Calculated properties

crystal & symmetry & system & functional & result & experiment \\
\hline
monoclinic Pd$_{3}$CoFe$_{6}$ & C2/m, No. 12 & - & r²SCAN & magnetic moment 2.01 μ_B/atom & - \\
AgAs2O6 & C2/m & - & r²SCAN & enthalpy of formation -1.04 eV/atom & - \\
rhombohedral HfVP$_{3}$O$_{12}$ & R-3, No. 148 & interstitial silver & r²SCAN & volume change on inserting one Ag atom 2.8 Å3; change in total cell magnetisation on addition of one silver atom 1 μB & - \\
orthorhombic iron(III) oxide & Cmc2$_{1}$, No. 36 & - & HSE & maximum atomic magnetic moment μ$_{max}$ 3.66 μB; magnetisation μ$_{0M}$ 0.00 T; ferromagnetic stabilization energy relative to the lowest competing magnetic order -332 meV per magnetic atom & Fe2O3 (hematite, R-3c): ordered moment 4.9 μB (for Fe, bulk); Fe2O3 (γ (maghemite)): saturation magnetisation 0.547 T \\